Calculated properties

Fe<sub>3</sub>B<sub>2</sub> [P4/mbm, no. 127], at 6 GPa by LDA (VWN) => mean density of states in a window of roughly ±0.2 eV centred on E<sub>F</sub> 0.882 states/eV per atom, spin polarization near the Fermi level -24.32 %, largest local spin magnetic moment μ<sub>spin</sub> 1.644 Bohr magnetons
V<sub>5</sub>Ir [Cmmm, no. 65], at 2 GPa by GGA-PBEsol => reflectance at 589 nm 61.88 %, refractive index at a wavelength of 589 nm 3.491, Im(ñ) at 589 nm 4.058, refractive index at a wavelength of 193 nm 1.067, Im(ñ) at 193 nm 2.589
MnFeCo2Ni [Fmm2], -1.2% biaxial strain in the (001) plane by GGA-PBEsol => cell parameter a 2.760 Å, b-axis length 3.839 Å, c-axis lattice parameter 19.77 Å, density 9.111 g cm⁻³, average nearest-neighbour interatomic distance 2.364 Å, shortest Co nearest-neighbour distance 2.364 Å
Ti<sub>3</sub>VSiC<sub>2</sub> [Cmcm, no. 63] by WC => computed E<sub>gap</sub> 0.0 eV
C6H18BGaO [P21/c], at 1 GPa by TM => harmonic average of the effective mass of holes over crystal directions 3.913 m_0
LaAuPb [P6<sub>3</sub>mc, no. 186], [1-100], [0001] shear strain component = +2.25% by r²SCAN => minimum optical phonon frequency ω<sub>min</sub> at the Γ point (imaginary modes negative) 51.65 cm^-1
Cs2AgCuTe2 [P-6m2] by AM05 => minimum optical phonon frequency ω<sub>min</sub> at the Γ point (imaginary modes negative) 36.92 cm^-1
Sb<sub>2</sub>Ga<sub>2</sub>SSe<sub>5</sub> [Cm, no. 8], under uniaxial strain of -1.5% in the [001] direction by HSE06+D3 => computed direct gap E<sub>g</sub>,dir 1.065 eV, strain energy E<sub>s</sub> 1.169 meV/atom, longitudinal stress in uniaxial tension (+) or compression (−) -0.934 GPa
Li9Mg2ZnO3 [P-3m1] by MACE-MPA-0 (machine-learned potential) => B<sub>0</sub> 43 GPa
K<sub>2</sub>WCl<sub>4</sub>I<sub>2</sub> [I4/mmm, no. 139] by LAK => formation energy -1.3 eV atom⁻¹
Ti2FeAuCo2Al2 [P-4m2], +1.5% biaxial strain in the (001) plane by GGA-PBEsol => V/N 13 A^3/atom
Pt<sub>4</sub>NiAl<sub>2</sub>Co<sub>3</sub> [Amm2, no. 38] by HISS => mean density of states in a window of roughly ±0.2 eV centred on E<sub>F</sub> 0.184 states/eV per atom, spin polarization near the Fermi level -5.25 %, largest local spin magnetic moment μ<sub>spin</sub> 2.401 Bohr magnetons
NaCuMnSe2 [Cm], -0.8% biaxial strain in the (001) plane by GGA-PBEsol => magnetic moment per atom 0.0 μB/atom
Sn<sub>2</sub>PtS<sub>6</sub> [C2/m, no. 12] by optPBE-vdW => m<sub>e</sub>* 0.48 m_0
TaTi<sub>2</sub>Se<sub>4</sub>Te<sub>2</sub> [P3m1, no. 156], under biaxial strain of +1% in the (0001) plane by rMS-RPBEl (remark: doubtful: the average over energy may be far from the value at the Fermi level itself, and can even change the other way) => mean density of states in a window of roughly ±0.2 eV centred on E<sub>F</sub> 0.699 states/eV per atom
SrRu<sub>2</sub>Pb<sub>2</sub> [I4/mmm, no. 139], keeping the SrRu<sub>2</sub>Ge<sub>2</sub> lattice by HSE => computed E<sub>gap</sub> 0.0 eV